DFT (r2SCAN) run on In-Zn-O in the amorphous phase (In:Zn at. ratio 2:1), O atom (bonded to 3 In; 3.70 Å from the defect) at an O vacancy (charge +2; the missing O was bonded to 3 In; nearest metals In at 2.1 Å, In at 2.6 Å, In at 3.4 Å, In at 3.5 Å and In at 3.5 Å) (remark: not checked against measurements; a learned potential made the glass; without the cell's charged background, about 0.2 eV higher per unit of positive charge; with the core hole its sign may differ) finished: O 1s binding energy shift in the initial-state approximation, relative to the O mean in the pristine film = -0.37 eV, initial-state contribution to the O 1s binding energy shift, referenced to the same atom with no defect present = 0.03 eV
DFT (r2SCAN) run on amorphous phase of In-Ga-Zn-O with 1:3:2 cation stoichiometry, O atom (bonded to 1 In and 2 Ga; 2.68 Å from the defect) at an O vacancy holding two H (charge +2; as one H on metal and a hydroxyl; the missing O was bonded to 2 In and 1 Ga; nearest metals Ga at 1.9 Å, In at 2.1 Å, In at 2.2 Å, Ga at 3.2 Å and Ga at 3.2 Å) (remark: not checked against measurements; a learned potential made the glass; without the cell's charged background, about 0.2 eV higher per unit of positive charge; with the core hole its sign may differ) finished: O 1s binding energy shift in the initial-state approximation, relative to the O mean in the pristine film = 0.20 eV, initial-state contribution to the O 1s binding energy shift, referenced to the same atom with no defect present = 0.18 eV
DFT (r2SCAN) run on low-density a-InGaZnO4 (ρ = 5.24 g/cm³), O atom (bonded to 2 In, 1 Ga and 1 Zn; 2.60 Å from the defect) at an O vacancy (charge +2; the missing O was bonded to 2 In and 2 Zn; nearest metals In at 2.4 Å, Zn at 2.4 Å, Zn at 2.5 Å, In at 2.7 Å and Ga at 3.4 Å) (remark: not checked against measurements; a learned potential made the glass; without the cell's charged background, about 0.2 eV higher per unit of positive charge; with the core hole its sign may differ) finished: O 1s binding energy shift in the initial-state approximation, relative to the O mean in the pristine film = 0.58 eV, initial-state contribution to the O 1s binding energy shift, referenced to the same atom with no defect present = 0.41 eV
DFT (r2SCAN) run on non-crystalline In2O3, O atom (bonded to 4 In; 3.03 Å from the defect) at interstitial H (charge -1; as H on metal; nearest metals In at 1.8 Å, In at 2.3 Å, In at 2.5 Å, In at 2.5 Å and In at 3.2 Å) (remark: not checked against measurements; a learned potential made the glass; usually not the lowest form at this charge; without the cell's charged background, about 0.2 eV higher per unit of positive charge; with the core hole its sign may differ) finished: O 1s binding energy shift in the initial-state approximation, relative to the O mean in the pristine film = 0.13 eV, initial-state contribution to the O 1s binding energy shift, referenced to the same atom with no defect present = -0.07 eV
DFT (r2SCAN) run on amorphous phase of In-Ga-Zn-O with 4:2:3 cation stoichiometry, O atom (bonded to 2 In and 2 Zn; 3.54 Å from the defect) at interstitial H (charge +1; as a hydroxyl; nearest metals Zn at 2.5 Å, In at 2.6 Å, Ga at 2.6 Å, In at 3.3 Å and Ga at 3.4 Å) (remark: not checked against measurements; a learned potential made the glass; includes a lasting rearrangement of the glass; without the cell's charged background, about 0.2 eV higher per unit of positive charge; with the core hole its sign may differ) finished: O 1s binding energy shift in the initial-state approximation, relative to the O mean in the pristine film = -0.03 eV, initial-state contribution to the O 1s binding energy shift, referenced to the same atom with no defect present = -0.08 eV
DFT (r2SCAN) run on Ga-Zn-O in the amorphous phase (Ga:Zn at. ratio 1:5), O atom (bonded to 2 Ga and 1 Zn; 3.75 Å from the defect) at interstitial H (charge -1; as a hydroxyl; nearest metals Ga at 2.4 Å, Zn at 2.5 Å, Zn at 2.5 Å, Zn at 2.6 Å and Zn at 3.0 Å) (remark: not checked against measurements; a learned potential made the glass; it may ionize in a larger cell; metals trap two of the electrons, and in HSE06 such forms are almost never as stable as charge +1; includes a lasting rearrangement of the glass; without the cell's charged background, about 0.2 eV higher per unit of positive charge; with the core hole its sign may differ) finished: O 1s binding energy shift in the initial-state approximation, relative to the O mean in the pristine film = 0.05 eV, initial-state contribution to the O 1s binding energy shift, referenced to the same atom with no defect present = -0.15 eV
DFT (r2SCAN) run on amorphous In-Ga-Zn oxide (In:Ga:Zn = 10:1:1), O atom (bonded to 4 In; to 3 In and 1 Zn without the defect; 2.72 Å from the defect) at interstitial H (charge -1; as a hydroxyl; nearest metals In at 2.6 Å, Ga at 2.6 Å, Ga at 2.8 Å, In at 2.8 Å and In at 3.1 Å) (remark: not checked against measurements; a learned potential made the glass; it may ionize in a larger cell; metals trap two of the electrons, and in HSE06 such forms are almost never as stable as charge +1; includes a lasting rearrangement of the glass; without the cell's charged background, about 0.2 eV higher per unit of positive charge; with the core hole its sign may differ) finished: O 1s binding energy shift in the initial-state approximation, relative to the O mean in the pristine film = 0.03 eV, initial-state contribution to the O 1s binding energy shift, referenced to the same atom with no defect present = -0.48 eV
DFT (r2SCAN) run on In-Ga-O in the amorphous phase (In:Ga at. ratio 1:1), O atom (bonded to 3 In and 1 Ga; 2.97 Å from the defect) at an O vacancy (charge 0; the missing O was bonded to 1 In and 2 Ga; nearest metals Ga at 1.4 Å, Ga at 1.6 Å, In at 2.6 Å, In at 3.8 Å and In at 3.9 Å) (remark: not checked against measurements; a learned potential made the glass; with the core hole its sign may differ) finished: O 1s binding energy shift in the initial-state approximation, relative to the O mean in the pristine film = -0.29 eV, initial-state contribution to the O 1s binding energy shift, referenced to the same atom with no defect present = -0.10 eV
DFT (r2SCAN) run on amorphous phase of In-Ga-Zn-O with 2:1:3 cation stoichiometry, O atom (bonded to 1 In and 2 Zn; 3.39 Å from the defect) at an O vacancy (charge 0; the missing O was bonded to 1 In, 2 Ga and 1 Zn; nearest metals Ga at 1.5 Å, In at 1.9 Å, Zn at 2.0 Å, Ga at 2.4 Å and In at 3.2 Å) (remark: not checked against measurements; a learned potential made the glass; with the core hole its sign may differ) finished: O 1s binding energy shift in the initial-state approximation, relative to the O mean in the pristine film = -0.26 eV, initial-state contribution to the O 1s binding energy shift, referenced to the same atom with no defect present = -0.16 eV
DFT (r2SCAN) run on In-Zn-O in the amorphous phase (In:Zn at. ratio 1:2), O atom (bonded to 3 In and 1 Zn; 2.84 Å from the defect) at interstitial H (charge +1; as a hydroxyl; nearest metals Zn at 2.3 Å, Zn at 2.4 Å, In at 2.4 Å, Zn at 2.4 Å and In at 2.8 Å) (remark: not checked against measurements; a learned potential made the glass; without the cell's charged background, about 0.2 eV higher per unit of positive charge; with the core hole its sign may differ) finished: O 1s binding energy shift in the initial-state approximation, relative to the O mean in the pristine film = 0.11 eV, initial-state contribution to the O 1s binding energy shift, referenced to the same atom with no defect present = 0.17 eV
DFT (r2SCAN) run on amorphous phase of In-Ga-Zn-O with 3:1:2 cation stoichiometry, O atom (neighbours Zn at 1.87 Å (which has 3 O), Ga at 1.87 Å (5 O), In at 2.08 Å (5 O); 2.66 Å from the defect) at an O vacancy holding one H (charge +1; as H on metal; the missing O was bonded to 3 In and 1 Zn; nearest metals Zn at 2.0 Å, In at 2.2 Å, In at 2.5 Å, In at 2.5 Å and In at 3.6 Å) (remark: not checked against measurements; a learned potential made the glass; without the cell's charged background, about 0.2 eV higher per unit of positive charge; with the core hole its sign may differ) finished: O 1s binding energy shift in the initial-state approximation, relative to the O mean in the pristine film = 0.03 eV, initial-state contribution to the O 1s binding energy shift, referenced to the same atom with no defect present = 0.43 eV
DFT (r2SCAN) run on amorphous Ga-Zn oxide (Ga:Zn = 5:1), O atom (bonded to 3 Ga; 3.54 Å from the defect) at an O vacancy (charge 0; the missing O was bonded to 2 Ga and 2 Zn; nearest metals Ga at 1.5 Å, Ga at 1.7 Å, Zn at 2.5 Å, Zn at 2.6 Å and Ga at 3.3 Å) (remark: not checked against measurements; a learned potential made the glass; with the core hole its sign may differ) finished: O 1s binding energy shift in the initial-state approximation, relative to the O mean in the pristine film = 0.07 eV, initial-state contribution to the O 1s binding energy shift, referenced to the same atom with no defect present = -0.05 eV
DFT (r2SCAN) run on amorphous phase of In-Ga-Zn-O with 5:1:6 cation stoichiometry, O atom (bonded to 4 In; 3.49 Å from the defect) at an O vacancy (charge +2; the missing O was bonded to 3 In and 1 Zn; nearest metals In at 2.4 Å, In at 2.5 Å, Zn at 2.7 Å, In at 2.9 Å and Zn at 3.1 Å) (remark: not checked against measurements; a learned potential made the glass; without the cell's charged background, about 0.2 eV higher per unit of positive charge; with the core hole its sign may differ) finished: O 1s binding energy shift in the initial-state approximation, relative to the O mean in the pristine film = 0.55 eV, initial-state contribution to the O 1s binding energy shift, referenced to the same atom with no defect present = 0.25 eV
DFT (r2SCAN) run on amorphous Ga2O3, O atom (bonded to 3 Ga; 3.26 Å from the defect) at interstitial H (charge +1; as a hydroxyl; nearest metals Ga at 2.4 Å, Ga at 2.5 Å, Ga at 2.6 Å, Ga at 2.7 Å and Ga at 3.2 Å) (remark: not checked against measurements; a learned potential made the glass; without the cell's charged background, about 0.2 eV higher per unit of positive charge; with the core hole its sign may differ) finished: O 1s binding energy shift in the initial-state approximation, relative to the O mean in the pristine film = 0.28 eV, initial-state contribution to the O 1s binding energy shift, referenced to the same atom with no defect present = 0.19 eV
DFT (r2SCAN) run on amorphous phase of In-Ga-Zn-O with 1:3:6 cation stoichiometry, O atom (bonded to 1 In and 3 Zn; 3.11 Å from the defect) at an O vacancy holding one H (charge +1; as H on metal; the missing O was bonded to 1 Ga and 3 Zn; nearest metals Zn at 1.8 Å, Zn at 1.9 Å, Zn at 2.3 Å, Ga at 2.8 Å and Zn at 3.3 Å) (remark: not checked against measurements; a learned potential made the glass; without the cell's charged background, about 0.2 eV higher per unit of positive charge; with the core hole its sign may differ) finished: O 1s binding energy shift in the initial-state approximation, relative to the O mean in the pristine film = -0.28 eV, initial-state contribution to the O 1s binding energy shift, referenced to the same atom with no defect present = 0.03 eV
DFT (r2SCAN) run on amorphous In-Ga-Zn oxide (In:Ga:Zn = 2:1:2), O atom (bonded to 1 Ga and 2 Zn; to 2 Ga and 1 Zn without the defect; 2.90 Å from the defect) at an O vacancy holding one H (charge +1; as H on metal; the missing O was bonded to 1 In and 2 Ga; nearest metals Ga at 2.1 Å, Ga at 2.4 Å, In at 2.7 Å, Zn at 3.2 Å and Zn at 3.2 Å) (remark: not checked against measurements; a learned potential made the glass; without the cell's charged background, about 0.2 eV higher per unit of positive charge; with the core hole its sign may differ) finished: O 1s binding energy shift in the initial-state approximation, relative to the O mean in the pristine film = -0.34 eV, initial-state contribution to the O 1s binding energy shift, referenced to the same atom with no defect present = -0.58 eV
DFT (r2SCAN) run on amorphous phase of In-Ga-Zn-O with 1:4:1 cation stoichiometry, O atom (bonded to 3 Ga; 3.65 Å from the defect) at interstitial H (charge -1; as a hydroxyl; nearest metals Ga at 2.4 Å, Zn at 2.6 Å, In at 2.8 Å, In at 2.9 Å and Ga at 3.2 Å) (remark: not checked against measurements; a learned potential made the glass; metals trap two of the electrons, and in HSE06 such forms are almost never as stable as charge +1; without the cell's charged background, about 0.2 eV higher per unit of positive charge; with the core hole its sign may differ) finished: O 1s binding energy shift in the initial-state approximation, relative to the O mean in the pristine film = -0.10 eV, initial-state contribution to the O 1s binding energy shift, referenced to the same atom with no defect present = 0.21 eV
DFT (r2SCAN) run on In-Ga-O in the amorphous phase (In:Ga at. ratio 1:5), interstitial H (charge +1) (remark: not checked against measurements; a learned potential made the glass; without the cell's charged background, about 0.2 eV higher per unit of positive charge; with the core hole its sign may differ; some sites include a lasting rearrangement of the glass) finished: initial-state O 1s binding energy shift (averaged over non-hydroxyl O within 4 Å of the defect, relative to the same atoms in the defect-free structure, mean of 8 sites) = 0.14 eV, initial-state O 1s core-level shift (CLS) in binding energy, averaged over non-OH O within a 4 Å radius of the defect versus the same atoms in the pristine host, lowest among 8 defect sites = 0.07 eV, initial-state O 1s core-level shift (CLS) in binding energy, averaged over non-OH O within a 4 Å radius of the defect versus the same atoms in the pristine host, highest among 8 defect sites = 0.23 eV
DFT (r2SCAN) run on amorphous phase of In-Ga-Zn-O with 1:1:2 cation stoichiometry, O atom (bonded to 1 In and 3 Zn; 3.85 Å from the defect) at an O vacancy holding one H (charge -1; as H on metal; the missing O was bonded to 1 In and 2 Zn; nearest metals Zn at 1.9 Å, Zn at 2.3 Å, Zn at 2.9 Å, In at 2.9 Å and Zn at 3.3 Å) (remark: not checked against measurements; a learned potential made the glass; it may ionize in a larger cell; metals trap two of the electrons, and in HSE06 such forms are almost never as stable as charge +1; includes a lasting rearrangement of the glass; without the cell's charged background, about 0.2 eV higher per unit of positive charge; with the core hole its sign may differ) finished: O 1s binding energy shift in the initial-state approximation, relative to the O mean in the pristine film = 0.78 eV, initial-state contribution to the O 1s binding energy shift, referenced to the same atom with no defect present = 0.28 eV
DFT (r2SCAN) run on amorphous In-Ga-Zn oxide (In:Ga:Zn = 2:1:1), O atom (of a hydroxyl; neighbours In at 2.24 Å (which has 6 O), In at 2.39 Å (5 O), In at 2.44 Å (6 O); H at 0.993 Å; 0.99 Å from the defect) at interstitial H (charge -1; as a hydroxyl; nearest metals In at 2.5 Å, In at 2.7 Å, Zn at 2.8 Å, Zn at 2.8 Å and In at 2.9 Å) (remark: not checked against measurements; a learned potential made the glass; the structure isn't a minimum in HSE06; metals trap two of the electrons, and in HSE06 such forms are almost never as stable as charge +1; includes a lasting rearrangement of the glass; without the cell's charged background, about 0.2 eV higher per unit of positive charge; with the core hole its sign may differ) finished: O 1s binding energy shift in the initial-state approximation, relative to the O mean in the pristine film = 0.71 eV, initial-state contribution to the O 1s binding energy shift, referenced to the same atom with no defect present = 0.83 eV
DFT (r2SCAN) run on amorphous In-Ga-Zn oxide (In:Ga:Zn = 2:2:1), O atom (bonded to 2 In and 1 Ga; 3.80 Å from the defect) at interstitial H (charge -1; as H on metal; nearest metals Ga at 1.5 Å, Ga at 2.5 Å, In at 2.6 Å, In at 3.0 Å and In at 3.1 Å) (remark: not checked against measurements; a learned potential made the glass; usually not the lowest form at this charge; includes a lasting rearrangement of the glass; without the cell's charged background, about 0.2 eV higher per unit of positive charge; with the core hole its sign may differ) finished: O 1s binding energy shift in the initial-state approximation, relative to the O mean in the pristine film = 0.28 eV, initial-state contribution to the O 1s binding energy shift, referenced to the same atom with no defect present = 0.00 eV